DFT results

| Formula | Space group | Theory | Maximum zone-center phonon frequency without the nonanalytic correction [cm^-1] | Position of the strongest Raman peak between 120 and 400 cm⁻¹ [cm^-1] | Differential Raman cross-section per unit volume of the most intense peak between 120 and 400 cm⁻¹ [10⁻⁹ per cm and steradian] | Differential Raman cross-section per unit volume summed over all non-LO lines between 120 and 400 cm⁻¹ [10⁻⁹ per cm and steradian] | Area of the most intense Raman band in the 120–400 cm⁻¹ range as a percentage of the full-spectrum area [%] |
|---|---|---|---|---|---|---|---|
| TlAlMo2O8 | P-3m1 | DFT-r2SCAN | 1013 | 373 | 218.1 | 415.5 | 31 |